Task: estimate the MACE-MPA-0 (machine-learned potential) result for Si3GeSn2 (#8).
Answer: Voigt–Reuss–Hill shear modulus 25.47 GPa, E_VRH 67.68 GPa, Poisson's ratio (Voigt–Reuss–Hill average) 0.329, Vickers hardness (empirical model) 3.847 GPa, longitudinal wave velocity of the polycrystalline aggregate 4.792 km s⁻¹ and S-wave velocity of the polycrystalline material 2.422 km s⁻¹

Task: estimate the PBE result for Fe2CoNiB4 (#25) (superlattice period 1 + 1) (remark: doubtful: the average over energy may be far from the value at the Fermi level itself, and can even change the other way).
Answer: DOS within ~0.4 eV of EF 0.491 states/eV per atom and spin polarization ratio near the Fermi energy -8.58 %

Q: What does LDA give for an ultrathin sheet of MoS2?
A: The electron affinity (EA) is 4.3 eV.

Task: estimate the PBE result for TiSnO4 (#113) (superlattice period 2 + 2).
Answer: volume 12 A^3/atom

Q: What does PBE give for CuPt-ordered Ga2PAs (R3m)?
A: The heat of formation is -0.4 eV/atom.

Q: What does LDA give for HfZrTa2Se8 (#10) (remark: doubtful: it includes the strain energy of another functional's geometry)?
A: The heat of formation is -1.0 eV/atom.

Q: What does rSCAN give for PtPdTe2Se2 (#10) (superlattice period 1 + 1) (remark: doubtful: it includes the strain energy of another functional's geometry)?
A: The heat of formation is -0.4 eV/atom.

Task: estimate the PBE result for CuPt-ordered GaAlAs2 (R3m).
Answer: electron effective mass m* 0.05 m0

Task: estimate the PBE result for Co2FeSi (Fm-3m) (remark: doubtful).
Answer: DOS within ~0.4 eV of EF 0.724 states/eV per atom and spin polarization ratio near the Fermi energy -46.23 %

Task: estimate the PBEsol result for Cd2SeTe (#156).
Answer: volume 31 A^3/atom

Q: What does PBE give for fcc Ru?
A: The theoretical density is 12.15 g/cm^3, the average nearest-neighbour interatomic distance is 2.693 Å, the a is 3.809 Å and the average distance between Ru and its 12 nearest neighbours is 2.693 Å.
In experiments on Ru (P63/mmc), the density is 12.2 g/cm³ (at STP).

Q: What does rev-vdW-DF2 give for an ultrathin sheet of MoTe2 (180°-twisted bilayer with Te in the hollow position)?
A: The computed min. direct gap is 1.084 eV.

Q: What does PET-OMAD-S+D3(BJ) (machine-learned potential) give for Hg2TeSe (P3m1) (1 + 1 superlattice)?
A: The volume is 31 A^3/atom.

Task: estimate the r²SCAN result for VW (#221) (superlattice period 1 + 1).
Answer: DOS within ~0.4 eV of EF 0.754 states/eV per atom, direction-averaged ωp 7.850 eV and ρ0λ averaged over transport directions 5.697 10⁻¹⁶ Ω m²

Task: estimate the PBEsol result for Ag2CuAuPd2Sn2 (#6) (superlattice period 1 + 1).
Answer: DOS within ~0.4 eV of EF 0.352 states/eV per atom

Q: What does rev-vdW-DF2 give for an ultrathin sheet of Ga2TeSe (bilayer, 0° twist, Te atop Se)?
A: The computed energy band gap is 0.8 eV.

Q: What does PBE+D3(BJ) give for an ultrathin sheet of MnBi2Te4 (parallel-stacked bilayer, Te on top of Te)?
A: The ionization energy is 4.6 eV.

Task: estimate the MS2 result for Ga3P2As (#8).
Answer: electron effective mass m* 0.18 m0

Task: estimate the PET-OMat-S (machine-learned potential) result for BAlSbAs (Pm) (1 + 1 superlattice).
Answer: bulk modulus 68 GPa

Q: What does HSE06 give for BaSrTi2O6 (#51) (superlattice period 2 + 2)?
A: The computed energy band gap is 3.2 eV.
In the lab, Ba0.5Sr0.5TiO3 (alloy, Pm-3m) shows an optical gap of 3.05 eV (film, spin-coated at 5500 rpm on Si, annealed at 850 C, Tauc plot from reflectance).

Task: estimate the r²SCAN result for ZrNbCN (P4/mmm) (1 + 1 superlattice).
Answer: DOS within ~0.4 eV of EF 0.362 states/eV per atom

Q: What does PBEsol give for LaThAg4 (#191) (superlattice period 2 + 2)?
A: The bulk modulus is 72 GPa.

Task: estimate the SevenNet-l3i5 (machine-learned potential) result for HgZnSSe (#160).
Answer: volume 25 A^3/atom

Task: estimate the LDA result for In2NAs (P-4m2).
Answer: DOS within ~0.4 eV of EF 0.209 states/eV per atom

Task: estimate the PBE+D3(BJ) result for Zn2SeTe (#156).
Answer: volume 25 A^3/atom

Q: What does PBE+D3(BJ) give for an ultrathin sheet of Bi2Se2Te (two monolayers stacked with a 180° twist, selenium above tellurium)?
A: The a is 4.204 Å, the average nearest-neighbour interatomic distance is 2.940 Å, the height difference Δz between the highest and lowest atoms is 17.18 Å and the center-to-center interlayer distance is 9.879 Å.

Q: What does PBEsol give for InGaSb2 (#156)?
A: The volume is 32 A^3/atom.

Task: estimate the PET-OMat-S (machine-learned potential) result for AlInGa2Sb4 (#156) (superlattice period 1 + 1).
Answer: single-crystal elastic constant C44 20.31 GPa

Q: What does WC give for Pb4MnFeSe4Te2 (P3m1) (1 + 1 superlattice) (remark: doubtful: it includes the strain energy of another functional's geometry)?
A: The heat of formation is -0.3 eV/atom.

Task: estimate the SevenNet-l3i5 (machine-learned potential) result for Zn4Se2TeS (Pm) (1 + 1 superlattice).
Answer: Voigt–Reuss–Hill shear modulus 19.34 GPa, E_VRH 51.90 GPa and ω_max(Γ) of the simulation cell 278.9 cm^-1

Q: What does r²SCAN+D3(BJ) give for a sheet of Bi2S3 (two layers, parallel, S over S)?
A: The electron affinity (EA) is 5.2 eV.

Q: What does PBEsol give for HfZrCo4 (#216) (superlattice period 1 + 1)?
A: The heat of formation is -0.4 eV/atom.